r²SCAN run on NdRu4Sb12 [Im-3] finished: ⟨V_Bader⟩(Nd) = 22.3 Å^3, ⟨V_Bader⟩(Ru) = 19.4 Å^3, ⟨V_Bader⟩(Sb) = 25.5 Å^3
r²SCAN run on Ni3AuGe6 [R-3m] finished: ⟨V_Bader⟩(Ni) = 12.4 Å^3, ⟨V_Bader⟩(Au) = 22.2 Å^3, ⟨V_Bader⟩(Ge) = 16.2 Å^3
r²SCAN run on TiMn4Pt15 [P4/mmm] finished: ⟨V_Bader⟩(Ti) = 8.6 Å^3, ⟨V_Bader⟩(Mn) = 9.6 Å^3, ⟨V_Bader⟩(Pt) = 16.8 Å^3
r²SCAN+rVV10 run on Fr2CuNbS4 [Fddd] finished: ⟨V_Bader⟩(Fr) = 42.5 Å^3, ⟨V_Bader⟩(Cu) = 13.8 Å^3, ⟨V_Bader⟩(Nb) = 14.1 Å^3, ⟨V_Bader⟩(S) = 33.7 Å^3
r²SCAN+rVV10 run on Rb3Tl3CaCl8 [R-3m] finished: ⟨V_Bader⟩(Rb) = 28.0 Å^3, ⟨V_Bader⟩(Tl) = 32.8 Å^3, ⟨V_Bader⟩(Ca) = 13.2 Å^3, ⟨V_Bader⟩(Cl) = 35.1 Å^3
r²SCAN+U+rVV10 run on Cu2AuCl6 [C2/c] finished: ⟨V_Bader⟩(Cu) = 13.3 Å^3, ⟨V_Bader⟩(Au) = 19.3 Å^3, ⟨V_Bader⟩(Cl) = 26.5 Å^3
r²SCAN+rVV10 run on PbSF [Cmce] finished: ⟨V_Bader⟩(Pb) = 21.8 Å^3, ⟨V_Bader⟩(S) = 24.2 Å^3, ⟨V_Bader⟩(F) = 14.7 Å^3
r²SCAN+rVV10 run on C32H26CrN6S8 [P-1] finished: ⟨V_Bader⟩(N) = 16.1 Å^3, ⟨V_Bader⟩(H) = 6.5 Å^3, ⟨V_Bader⟩(Cr) = 7.7 Å^3, ⟨V_Bader⟩(C) = 10.7 Å^3, ⟨V_Bader⟩(S) = 28.7 Å^3
r²SCAN+rVV10 run on Cm4Po3S4 [C2/m] finished: ⟨V_Bader⟩(Cm) = 20.6 Å^3, ⟨V_Bader⟩(Po) = 44.3 Å^3, ⟨V_Bader⟩(S) = 28.0 Å^3
r²SCAN run on MgCo6Ge6 [P6/mmm] finished: ⟨V_Bader⟩(Mg) = 5.5 Å^3, ⟨V_Bader⟩(Co) = 11.5 Å^3, ⟨V_Bader⟩(Ge) = 15.3 Å^3
r²SCAN+U run on Ca2TaMoO6 [C2/m] finished: ⟨V_Bader⟩(Ca) = 12.0 Å^3, ⟨V_Bader⟩(Ta) = 8.8 Å^3, ⟨V_Bader⟩(Mo) = 12.1 Å^3, ⟨V_Bader⟩(O) = 13.2 Å^3
r²SCAN+rVV10 run on Tl(IO3)3 [R-3] finished: ⟨V_Bader⟩(Tl) = 15.3 Å^3, ⟨V_Bader⟩(I) = 16.4 Å^3, ⟨V_Bader⟩(O) = 14.5 Å^3
r²SCAN run on Sc8CuGa2 [C2/m] finished: ⟨V_Bader⟩(Sc) = 15.7 Å^3, ⟨V_Bader⟩(Cu) = 35.4 Å^3, ⟨V_Bader⟩(Ga) = 35.4 Å^3
r²SCAN run on BaCu2Si [Pmmn] finished: ⟨V_Bader⟩(Ba) = 28.8 Å^3, ⟨V_Bader⟩(Cu) = 16.3 Å^3, ⟨V_Bader⟩(Si) = 23.1 Å^3
r²SCAN+U run on Cu3MgV4O14 [P1] finished: ⟨V_Bader⟩(Cu) = 10.9 Å^3, ⟨V_Bader⟩(Mg) = 5.0 Å^3, ⟨V_Bader⟩(V) = 7.5 Å^3, ⟨V_Bader⟩(O) = 16.1 Å^3
r²SCAN run on Zr2Fe21B6 [Fm-3m] finished: ⟨V_Bader⟩(Zr) = 12.9 Å^3, ⟨V_Bader⟩(Fe) = 11.3 Å^3, ⟨V_Bader⟩(B) = 9.1 Å^3
r²SCAN run on La3CuSn3 [C2/m] finished: ⟨V_Bader⟩(La) = 25.9 Å^3, ⟨V_Bader⟩(Cu) = 19.4 Å^3, ⟨V_Bader⟩(Sn) = 34.8 Å^3
r²SCAN+rVV10 run on Tl2CuAuCl6 [I4/mmm] finished: ⟨V_Bader⟩(Tl) = 31.3 Å^3, ⟨V_Bader⟩(Cu) = 10.8 Å^3, ⟨V_Bader⟩(Au) = 18.2 Å^3, ⟨V_Bader⟩(Cl) = 26.1 Å^3
r²SCAN run on K2UTiS6 [Cm] finished: ⟨V_Bader⟩(K) = 20.8 Å^3, ⟨V_Bader⟩(U) = 17.3 Å^3, ⟨V_Bader⟩(Ti) = 9.1 Å^3, ⟨V_Bader⟩(S) = 29.2 Å^3
r²SCAN run on Ni4PdSe8 [C2/m] finished: ⟨V_Bader⟩(Ni) = 10.5 Å^3, ⟨V_Bader⟩(Pd) = 16.4 Å^3, ⟨V_Bader⟩(Se) = 23.4 Å^3
r²SCAN run on FrRb5Zn2O5 [Cm] finished: ⟨V_Bader⟩(Fr) = 40.4 Å^3, ⟨V_Bader⟩(Rb) = 26.1 Å^3, ⟨V_Bader⟩(Zn) = 15.1 Å^3, ⟨V_Bader⟩(O) = 18.9 Å^3
r²SCAN run on La3AlVS7 [P63] finished: ⟨V_Bader⟩(La) = 20.8 Å^3, ⟨V_Bader⟩(Al) = 5.0 Å^3, ⟨V_Bader⟩(V) = 10.8 Å^3, ⟨V_Bader⟩(S) = 28.2 Å^3
r²SCAN run on ThTiSi3 [P63/mmc] finished: ⟨V_Bader⟩(Th) = 21.5 Å^3, ⟨V_Bader⟩(Ti) = 10.8 Å^3, ⟨V_Bader⟩(Si) = 20.2 Å^3
r²SCAN run on CaAuAl [P21/m] finished: ⟨V_Bader⟩(Ca) = 13.8 Å^3, ⟨V_Bader⟩(Au) = 36.7 Å^3, ⟨V_Bader⟩(Al) = 13.5 Å^3